Task: estimate the transition-state theory with Eckart tunneling on CCSD(T)//ωB97X-D3(BJ) result for the exchange reaction SiF<sub>4</sub>(g) + GeH<sub>4</sub>(g) → SiHF<sub>3</sub>(g) + GeH<sub>3</sub>F(g) (remark: not checked against measurements; its basis overbinds saddles with such heavy atoms, so the barrier is probably too low).
Answer: log₁₀ of the rate coefficient in cm³ molecule⁻¹ s⁻¹ at 100 °C in the high-pressure limit -41.9, log₁₀ of the rate coefficient in cm³ molecule⁻¹ s⁻¹ at 200 °C in the high-pressure limit -35.6, log₁₀ of the rate coefficient in cm³ molecule⁻¹ s⁻¹ at 300 °C in the high-pressure limit -31.4 and log₁₀ of the rate coefficient in cm³ molecule⁻¹ s⁻¹ at 400 °C in the high-pressure limit -28.5

Task: estimate the PBEsol at r2SCAN's lattice result for a N-on-O substitution in romarchite (SnO) (charge -1, S4 but nearly D2d symmetry).
Answer: interatomic distance d_N–Sn from the defect N, averaged over 4 adjacent Sn atoms 2.175 Å

Q: What does DFT-r2SCAN give for interstitial Na at the 90° Shockley partial in Ge (space group Fd-3m) (Burgers vector 1/6⟨112⟩, line along ⟨110⟩, glide plane (111), core structure: glide set, with the double-period reconstruction, one defect per 16.1 Å of line) (remark: this method missed its lab check in Si)?
A: The binding energy to the dislocation in charge state +1 (positive = attractive) is 1.04 eV.

Task: estimate the HSE06 at r2SCAN's lattice result for a Si-on-Al substitution in θ-Al<sub>2</sub>O<sub>3</sub> (space group C2/m) (charge +1, Cs symmetry, atom: the defect's Si, with 4 O as neighbours).
Answer: highest local vibrational mode (LVM) frequency with only this atom allowed to move 688 cm-1

Q: What does DFT-r2SCAN give for an O vacancy with added 2 H near the interface of amorphous Al2O3 on β-Ga2O3(-201) (3.3 Å into the β-Ga2O3 from interface 1) (remark: one site in one model; includes a wider rearrangement of the stack; its depth differs with its charge; not checked against measurements)?
A: The binding energy (positive if bound) relative to 2 separate atoms of interstitial H 4.3 Å into the β-Ga2O3 (Fermi level at mid-gap of β-Ga2O3) is 0.01 eV and the binding energy (positive if bound) relative to 2 separate atoms of interstitial H 4.3 Å into the β-Ga2O3 (Fermi level at the CBM of β-Ga2O3) is 1.25 eV.

Task: estimate the r2SCAN on r2SCAN+rVV10 geometries result for a C atom (bonded to 3 H and S) of intact adsorbed MeSO3H on clean W(110) (coverage 0.88 × 10¹⁴ cm⁻²) (remark: at best metastable, as a reacted form is lower).
Answer: initial-state Bader charge of C (no core hole) -0.23 e, net Bader charge of the core-ionized carbon atom, core-hole charge included -1.20 e and Bader electrons gained by the adsorbate upon core-hole creation (overestimates the charge transfer) 0.41

Q: What does LAK on r2SCAN geometries give for an In atom (bonded to 6 O; to 5 O without the defect; 3.92 Å from the defect) at an O vacancy holding one H (charge +1; as H on metal; the missing O was bonded to 4 In; nearest metals In at 2.1 Å, In at 2.2 Å, In at 2.3 Å, In at 2.8 Å and In at 3.8 Å) in a-InGaZnO (In:Ga:Zn = 4:1:1) (remark: such values missed their lab check, which had only other elements; a learned potential made the glass)?
A: The quadrupole coupling constant C_Q of ¹¹⁵In is 212 MHz.

Task: estimate the DFT-r2SCAN result for an O atom (bonded to 2 In and 1 Ga; 3.28 Å from the defect) at an O vacancy (charge +2; the missing O was bonded to 2 In, 1 Ga and 1 Zn; nearest metals In at 2.5 Å, Zn at 2.5 Å, In at 2.6 Å, Ga at 3.1 Å and Ga at 3.1 Å) in a-InGaZnO (In:Ga:Zn = 3:2:1) (remark: such values missed their lab check; a learned potential made the glass).
Answer: electric quadrupole coupling constant C_Q of the O-17 nucleus 4.29 MHz and asymmetry η<sub>Q</sub> of the quadrupole coupling tensor 0.37

Task: estimate the r2SCAN+rVV10 result for SiH<sub>3</sub>(NiPr<sub>2</sub>) on the bare Cu<sub>2</sub>O(111) surface (adsorbed as the whole molecule, 0.81 per square nanometre) (remark: at best metastable, as a reacted form is lower in r2SCAN+rVV10).
Answer: deformation energy of the surface 0.24 eV, molecular deformation energy on adsorption 0.23 eV, interaction energy between the distorted adsorbate and distorted surface -1.86 eV and dispersion component of the adsorption energy from the nonlocal correlation functional -0.51 eV

Task: estimate the RPBE//r2SCAN+rVV10 result for the reaction Mg-O-H* + SiMe3(NMe2) → Mg-O-SiMe3* + HNMe2 (next cycle's ligand exchange; following O-H* + MgCp2 → O-Mg(C5H5)* + CpH and then O-Mg(C5H5)* + H2O → O-Mg(OH)* + CpH; the grafted Mg is bonded to two O and one OH of the surface) on (101)-oriented alpha-cristobalite SiO<sub>2</sub> with a silanol number of 4.9 OH/nm2 (all single silanols) (1.63 nm² supercell) (remark: r2SCAN+rVV10 missed its lab check on barriers; a higher saddle may lie on the way; other bonds change too; the reference surface relaxed to a lower form; the saddle covers only part of the step; the starting fragment isn't quite the equation's).
Answer: reverse barrier from the adsorbed products 1.55 eV and overall barrier height including desorption, max(E<sub>j</sub> − E<sub>i</sub>) over all states i and later states j 0.83 eV

Q: What does rev-vdW-DF2 give for the reaction Ru(Me-amd)2(CO)2* → Ru(CH3NC(CH3)NCH2)(Me-amd)(CO)2* + H* on Ru(10-15) precovered with 5.9 NH per nm² (1.69 nm² cell, Me-amd: N,N'-dimethylacetamidinate) (remark: the layer rearranges into a higher form than its reference, and a lower one may exist; the search may have missed a lower arrangement of the layer)?
A: The TS C···H distance (bond cleavage) is 1.49 Å, the ν‡ (magnitude of the imaginary frequency, fixed slab) is 913 cm-1, the net charge on the adsorbate at the saddle point (Bader partitioning) is -1.28 e and the E<sub>ZPE</sub>(TS) − E<sub>ZPE</sub>(IS) is -0.15 eV.

Task: estimate the r2SCAN+rVV10 result for the reaction O-H* + MgCp2 → O-Mg(C5H5)* + CpH (first ligand exchange) on bixbyite In<sub>2</sub>O<sub>3</sub>(111) ALD starting surface with 3.4 bridging hydroxyls (OH) per nm² (1.78 nm² surface cell).
Answer: zero-point energy correction to the activation energy from the adsorbed state -0.13 eV, zero-point vibrational energy (ZPVE) correction to the TS energy, relative to the separated reactants -0.13 eV, zero-point vibrational energy (ZPVE) correction to the adsorption energy of the reactant before it reacts 0.00 eV and ΔE<sub>ZPE</sub> of the overall reaction, from separated reactants to separated products -0.02 eV

Q: What does DFT-PBEsol give for a Mg monomer on Au(100) (remark: the same calculation in r2SCAN+rVV10 missed its lab check on metal adatoms)?
A: The adatom binding energy relative to the free atom (negative = bound) is -2.692 eV.

Task: estimate the HSE06 ΔSCF on r2SCAN+rVV10 geometries result for a surface Hf atom (bonded to 6 O, and to O of the adsorbate; 1.6 Å below the adsorbate-free surface's top heavy atom) beside the adsorbed product of the step O-H* + O-Ga(OH)2* → (O)2Ga(OH)* + H2O (earlier: GaMe3 binds at O-H and loses Me as CH4, then H2O replaces the grafted group's Me with OH, releasing CH4 (twice)) on (-111)-oriented monoclinic HfO<sub>2</sub> after surface hydroxylation (2.3 × 10¹⁴ terminal and 2.3 × 10¹⁴ bridging OH groups/cm²) (coverage 0.76 × 10¹⁴ cm⁻²) (remark: its lab check passed, but had no case like this; the product may have lower forms; less sure for a transition metal in a compound).
Answer: XPS chemical shift of Hf 4f7/2 from the substrate component 0.31 eV

Task: estimate the DFT-PBEsol result for the band of the Ge-B stretch of BH2 bonded to two Ge (the higher in wavenumber of 2 such; one mode per cell) at the reacting site after the step BH3(g) → BH2* + H* (at the two atoms of one dimer (bare Ge and bare Ge)) on bare Si(001)-2×1 (cell area 2.4 nm²) (remark: not checked against measurements; the product may have lower forms; rough, from few k-points).
Answer: IR intensity per cell summed over both in-plane directions 30 km/mol

Task: estimate the optB88-vdW//rev-vdW-DF2 result for the reaction Ir(MeCp)(cod)* → Ir(cyclo[CCH2CH2CHCHCH2CH2CH])(MeCp)* + H* on Ir(211) precovered with 7.7 NH per nm² (1.82 nm² cell, cod: 1,5-cyclooctadiene) (remark: the same calculation in rev-vdW-DF2 missed its lab check on clean surfaces' barriers; DFT didn't follow the whole path).
Answer: transition-state energy relative to the adsorbed reactant 1.36 eV

Task: estimate the r2SCAN on PBEsol geometries result for randomly placed Pd atoms on Al sites in Al (space group Fm-3m) (c = 12.0/100 per lattice site).
Answer: Fermi-level DOS per atom 0.35 states/(eV atom)

Task: estimate the r2SCAN on HSE06 geometries result for an Ir-on-Si substitution in 4H-SiC (space group P6<sub>3</sub>mc) (4H polytype, charge -1, spin 1, on the hexagonal site of Si, about Cs symmetry, nucleus: Ir with 4 C at 2.01 to 2.08 Å, part of the defect and with the most spin) (remark: the ground state is unsure).
Answer: atomic spin population (Voronoi partitioning) 0.786 electrons

Q: What does r2SCAN-D4//ωB97X-D3(BJ) give for the reaction of TaBr<sub>5</sub> with PH<sub>3</sub> to form Ta(PH<sub>2</sub>)Br<sub>4</sub> and HBr in the gas phase (remark: the same calculation in ωB97M-V missed its lab check on transition metals' reaction enthalpies)?
A: The ΔH<sub>rxn</sub> at 298 K is 79.3 kJ/mol.

Q: What does DFT-r2SCAN give for an O atom (bonded to 3 Ga at 1.87 to 1.92 Å) in non-crystalline In-Ga oxide of metal composition In:Ga = 1:5 (no defects, quench #6) (remark: such values missed their lab check; a learned potential made the glass)?
A: The electric quadrupole coupling constant C_Q of the O-17 nucleus is 4.82 MHz and the asymmetry η<sub>Q</sub> of the quadrupole coupling tensor is 0.15.

Task: estimate the r2SCAN on HSE06 geometries result for Tc on Si's site in zinc-blende SiGe (space group F-43m) (an ordered alloy, charge 0, spin 1/2, about D2d symmetry, nucleus: Si with 4 Ge at 2.40 to 2.41 Å, 3.93 Å from the atom with the most spin, mean of 4 alike) (remark: the isotropic part lacks core polarization).
Answer: ²⁹Si a<sub>iso</sub> -29.6 MHz and anisotropic HF interaction constant b for ²⁹Si (defined by A∥ = a + 2b) -2.96 MHz

Task: estimate the r2SCAN+rVV10 result for the band of the C-H stretch of CH2 bonded to C and N (the higher in wavenumber of 2 such; one mode per cell) at the reacting site before the step N-Hf(NH2)(NEtMe)2* + NH3 → N-Hf(NH2)2(NEtMe)* + HNEtMe (earlier: Hf(NEtMe)4 binds at N-H and loses NEtMe as HNEtMe, then NH3 replaces the grafted group's NEtMe with NH2, releasing HNEtMe) on β-Si<sub>3</sub>N<sub>4</sub>(0001) with surface densities of 6.0 nm⁻² for NH<sub>2</sub> and 6.0 nm⁻² for NH (cell area 1.5 nm²) (remark: not checked against measurements).
Answer: I<sub>IR</sub> per cell (E ⊥ surface) 9.7 km/mol

Task: estimate the DFT-HSE06 result for a vacancy of Pt beside an adatom of H in free-standing monolayer 1T-PtSe2 (remark: the same atoms are lower as another defect; such values missed their lab check).
Answer: (+/0) donor level above the valence band 0.81 eV, (+/0) donor level below the conduction band 1.17 eV and CTL (+1/0) w.r.t. vacuum -5.32 eV

Task: estimate the HISS result for a N-on-O substitution in bixbyite Y<sub>2</sub>O<sub>3</sub> (net magnetization 0 μB (q = +1), 1 μB (q = 0)) (remark: one charge is never the lowest (negative U); the spin is unsure; a lower electronic state was found; the carrier changes its orbital on the way; one vibration describes it poorly; the host also self-traps holes; such barriers missed their lab check, and real ones can be far lower).
Answer: classical hole capture barrier at charge 0 from the configuration coordinate diagram 0.06 eV

Task: estimate the DFT-HSE06 result for In on As's site near the interface of HfO2 on In-terminated InAs(001) (1.1 Å into the InAs from interface 2, the lower cation-terminated (001) face of InAs against HfO2, at a site bonded to 4 In, Fermi level at the VBM of InAs, against tetragonal In and grey As) (remark: one site in one model; includes a wider rearrangement of the stack; its depth differs with its charge; a hybrid's energy for a metal is a doubtful reference; not checked against measurements).
Answer: E^f (q = +1) 1.75 eV

Q: What does rev-vdW-DF2 give for the band of the Zn-C stretch of CH2 bonded to C and Zn (mixed with the Ga-O stretch of O bonded to Ga, In and Zn; one mode per cell) at the reacting site before the step O-H* + O-ZnEt* → (O)2Zn* + C2H6 (earlier: ZnEt2 binds at O-H and loses Et as C2H6) on amorphous InGaZnO4 with 6.9 OH per nm² (1.2 nm² cell) (remark: such values missed their lab check in r2SCAN+rVV10; one small patch, and a learned potential made the glass)?
A: The harmonic normal-mode frequency is 522 cm-1.

Q: What does PBE0-D3(BJ)//ωB97X-D3(BJ) give for the reactant complex of the gas-phase oxidative addition Ir(Me-amd)(CO) + CH3CH2I → Ir(Me-amd)(C2H5)I(CO) (singlet; Me-amd: N,N'-dimethylacetamidinate) (remark: not checked against measurements)?
A: The ΔH(298 K) relative to separated reactants is -142.3 kJ/mol.

Q: What does PW6B95-D3(BJ)//ωB97X-D3(BJ) give for the gas-phase reaction Hf(CH3O)(MeCp)2(CH3) + cyclo[NHSiH2NHSiH2] → Hf(NHSiH2NHSiH2(cyclo[C(CH3)CHCHCHCH]))(CH3O)(MeCp)(CH3) (second reactant: a molecular model of a silazane ring of two Si; surface modeled: silicon nitride) (remark: not checked against measurements; the new group bends back onto the metal, which a surface may not allow; a structure keeps a stray imaginary mode)?
A: The ΔH<sub>rxn</sub> at 298 K is 18.0 kJ/mol.

Q: What does DFT-r2SCAN give for an O atom (bonded to 2 In and 2 Zn; 2.51 Å from the defect) at interstitial H (charge +1; as a hydroxyl; nearest metals Zn at 2.3 Å, Zn at 2.5 Å, In at 2.7 Å, In at 2.7 Å and In at 2.7 Å) in non-crystalline In-Zn oxide of metal composition In:Zn = 1:2 (remark: such values missed their lab check; a learned potential made the glass)?
A: The electric quadrupole coupling constant C_Q of the O-17 nucleus is -2.51 MHz and the asymmetry η<sub>Q</sub> of the quadrupole coupling tensor is 0.73.

Task: estimate the optB86b-vdW on r2SCAN geometries result for Os diffusing by the vacancy mechanism in NbN (space group P-6m2) (Nb-site substitutional–vacancy pair, vacancy also on the Nb site) (remark: not checked against measurements; activation energies built on it missed their lab check).
Answer: E<sub>m</sub> in the (001) plane 3.59 eV, upper-bound activation energy for migration in three dimensions 4.11 eV and maximum saddle-point energy of the dopant-moving jumps, with the lowest dopant–vacancy pair as zero 3.35 eV

Q: What does rev-vdW-DF2//r2SCAN+rVV10 give for SiH<sub>3</sub>(NiPr<sub>2</sub>) adsorbed on NH<sub>2</sub>/NH<sub>3</sub>-terminated GaN(0001), 3 NH<sub>2</sub> and 1 NH<sub>3</sub> per 4 top Ga atoms (adsorbed as the whole molecule, 0.95 per square nanometre) (remark: not checked against measurements; the slab has an unscreened polarization field)?
A: The E<sub>slab</sub>+ads − E<sub>slab</sub> − E<sub>ads</sub>,free is -0.47 eV.

Task: estimate the rev-vdW-DF2//r2SCAN+rVV10 result for the reaction O-H* + Ti(OtBu)4 → O-Ti(OtBu)3* + tBuOH (first ligand exchange) on hydroxylated anatase TiO<sub>2</sub>(001) surface with a terminal OH density of 4.7 nm⁻² (1.28 nm² surface cell) (remark: not checked against measurements).
Answer: reaction energy ΔE, separated reactants → separated products -0.97 eV